When neutral Al on the Pt site (Al(Pt)) in cubic Ta-Pt-Al compound TaPtAl in F-43m, #216 (periodic cell with 24 atoms) is calculated with LDA (remark: doubtful: the moment doesn't fit the electron count, so bands are partly filled on this k-mesh), the M_tot per cell is 0.771 μ_B and the maximum local spin moment is 0.122 μ_B.

We ran TM on an As dopant on a S site (As(S)) (site 2 of 6) in triclinic AgP2BiS6 in P-1, #2 (1 out of 24) and found that its M_tot per cell is 0.999 μ_B and its maximum local spin moment is 0.274 μ_B.

We ran r2SCAN+D3(BJ) on a neutral interstitial F atom (F(i)) in monoclinic HfSnGe2O7 in C2, #5 (periodic cell with 33 atoms) and found that its M_tot per cell is 1 μ_B and its maximum local spin moment is 0.227 μ_B.

We ran rSCAN on a neutral interstitial Li atom (Li(i)) in monoclinic magnesium vanadium oxide Mg3VO4 in P2/c, #13 (periodic cell with 32 atoms) (remark: doubtful) and found that its M_tot per cell is 0.108 μ_B and its maximum local spin moment is 2.692 μ_B.

When a Ge dopant on a B site (Ge(B)) in tetragonal AlLi2BS4 in I-4, #82 (1 out of 8) is calculated with SCAN+rVV10, the M_tot per cell is 0.997 μ_B and the maximum local spin moment is 0.212 μ_B.

When Co substituting for Ni in InNiO3 in R3c (1 in 8) is calculated with HSE06 (remark: doubtful), the M_tot per cell is 7 μ_B.

When a neutral interstitial He atom (He(i)) in cubic manganese titanium fluoride MnTiF6 in Fm-3m, #225 (periodic cell with 32 atoms) is calculated with LDA+U, the M_tot per cell is 20 μ_B and the maximum local spin moment is 4.636 μ_B.

When an As dopant on an O site (As(O)) in scheelite-type MoCaO4 in I4_1/a, #88 (1 out of 16) is calculated with r2SCAN+rVV10, the M_tot per cell is 1 μ_B and the maximum local spin moment is 0.346 μ_B.